Computed values

orthorhombic HfV2Al2In2 in Imm2 was studied in LAK (remark: doubtful: it includes the strain energy of another functional's geometry), where its ΔE_mix vs. I4/mmm HfV2In4 and I4/mmm HfV2Al4 equals 52.46 meV/atom.